First-principles data

When ordered Cd0.6Hg0.2Zn0.2Se (space group Cm, No. 8) is calculated with GLLB-SC, the hole effective mass (harmonic mean over directions) is 0.186 m_e.
We ran r2SCAN+rVV10 on a sheet of Sn3S2Se4 (space group Cm) (1 layer) and found that its hole effective mass (harmonic mean over directions) is 0.426 m_e.
When ordered Mg0.5Zn0.5Se (space group R3m, No. 160) is calculated with PBE+D3, the hole effective mass (harmonic mean over directions) is 0.321 m_e, the VRH shear modulus G is 19.29 GPa, the E_Hill is 52.01 GPa, the C11 is 89.36 GPa and the C12 is 43.51 GPa.
When ordered In0.25Ga0.75Te0.5Se0.25S0.25 (space group Cm, No. 8) is calculated with r2SCAN+D3(BJ), the hole effective mass (harmonic mean over directions) is 0.366 m_e and the ΔE_mix vs. Cm In4Te2SeS and Cm Ga4Te2SeS is 41.20 meV per atom.
When a two-dimensional (2D) nanosheet of aurous iodide (space group P42/ncm, No. 138) (2-layer) is calculated with rVV10, the hole effective mass (harmonic mean over directions) is 0.363 m_e.
When a two-dimensional (2D) nanosheet of ordered Mo0.75W0.25Se1.5Te0.5 is calculated with PBE, the hole effective mass (harmonic mean over directions) is 0.596 m_e.
When indium aluminum sulfide (InAlS3) (space group R3c, No. 161) is calculated with PBE, the hole effective mass (harmonic mean over directions) is 0.688 m_e, the VRH shear modulus G is 36.55 GPa, the E_Hill is 95.35 GPa, the C11 is 143.3 GPa and the C12 is 66.90 GPa.
We ran PBE on Li4NF (space group I41/a, No. 88) (remark: doubtful) and found that its hole effective mass (harmonic mean over directions) is 4.289 m_e.